With r2SCAN+rVV10, we obtain for BaPdZrTe₃ in P2₁/m, #11 (remark: metallic, and in good metals electrons carry most of the heat) a bulk over shear modulus of 2.11, a longitudinal sound speed of 3.42 km/s, a transverse sound speed of 1.84 km/s, a mean sound speed of 2.06 km/s, a Debye temperature of 199 K and a minimum lattice thermal conductivity of 0.42 W/(m K).